1. CaScRuO6 [P-31c]: r²SCAN rms displacement of Ca along c at 298 K 0.082 Å, root-mean-square displacement of calcium perpendicular to the c axis at 298 K 0.096 Å, rms displacement of Sc along c at 298 K 0.126 Å, root-mean-square displacement of scandium perpendicular to the c axis at 298 K 0.079 Å, rms displacement of Ru along c at 298 K 0.094 Å, root-mean-square displacement of ruthenium perpendicular to the c axis at 298 K 0.068 Å
2. Ca2TeO5 [C2/c]: r²SCAN rms vibrational amplitude of O in the a direction at 298 K 0.090 Å, rms displacement u<sub>rms</sub> of O along [010] at T = 298 K 0.084 Å, rms displacement of O along c at 298 K 0.088 Å